Computed values

Task: estimate the r²SCAN result for an O atom (bonded to 1 In, 1 Ga and 1 Zn at 1.90 to 2.12 Å) in amorphous InGaZnO4 of low density (4.75 g/cm³) (defect-free, quenched sample 5) (remark: such values missed their lab check; a learned potential made the glass).
Answer: quadrupole coupling C_Q of ¹⁷O 5.70 MHz and field-gradient asymmetry η 0.52

Q: What does r2SCAN+rVV10 give for Si(OEt)4 adsorbed on α-cristobalite SiO2(101) with 4.9 single silanols per nm² (molecularly adsorbed at 0.61 per nm²)?
A: The net Bader charge on the adsorbate is 0.07 e and the vacuum level shift on adsorption is -0.91 eV.